Computed values

Cs2PtSe16 (P-4b2)
functional: r2SCAN+rVV10
bulk elastic modulus: 21 GPa

InVO4 (Cmcm), temperature: 300
functional: Boltzmann equation in the hybrid HSE06
mean phonon thermal conductivity at 300 K from Boltzmann transport with the HSE06 hybrid functional: 11.29 W/(m K)
smallest principal value of the lattice thermal conductivity tensor at 300 K (HSE06): 8.92 W/(m K)
lattice thermal conductivity anisotropy κ_max/κ_min at 300 K (HSE06): 1.6
mean fractional phonon linewidth ⟨Γ/ω⟩ at T = 300 K from HSE06: 1.7 %
off-diagonal share of the lattice thermal conductivity at 300 K in an HSE06 BTE calculation: 2.03 %

LuBiCl6 (R-3)
functional: r2SCAN+rVV10
net spin moment: 0.00 Bohr magnetons per atom

BaRe2O8 (Fddd)
functional: HSE
theoretical minimum vertical gap between the valence and conduction bands: 5.56 eV

Be2GeO4 (I-4)
functional: first-order quasi-harmonic phonons in HSE06 (with r2SCAN's k-mesh correction)
V(300 K) from first-order QHA with HSE06: 9.20 Å^3/atom
degree of cancellation of the positive part of the thermal expansion by negative-γ phonon modes at 300 K with the HSE06 hybrid functional: 3 %

In3O3F2 (C2/m), gap: G0W0, wavelength: 589, thickness: 500
functional: r²SCAN
theoretical Kane parameter E_p for the transition across the lowest direct bandgap: 0.95 eV

Y2ReO5 (I4/m)
functional: r²SCAN
heat of formation: -3.07 eV atom⁻¹

Ba2Ta8Nb7O32 (R3)
functional: r²SCAN
mass density: 7.65 g cm⁻³
atomisation energy per atom: 7.16 eV atom⁻¹
density of states at the Fermi level: 0.12 per eV per atom

Be4Al2O7 (R3m)
functional: r²SCAN
mass density: 3.28 g cm⁻³
energy relative to the most stable decomposition products: 142 meV atom⁻¹
atomisation energy per atom: 6.22 eV atom⁻¹

SiF4 (I4/mmm)
functional: optB86b-vdW
mass density: 3.13 g cm⁻³
energy relative to the most stable decomposition products: 167 meV atom⁻¹
lab value: SiF4 (I-43m): density = 2.18 g/cm³

Ge3W2O12 (R-3c)
functional: r²SCAN
mass density: 4.84 g cm⁻³
energy relative to the most stable decomposition products: 96 meV atom⁻¹
atomisation energy per atom: 5.58 eV atom⁻¹

LiPdBe4 (F-43m)
functional: r²SCAN
net spin moment: 0.00 Bohr magnetons per atom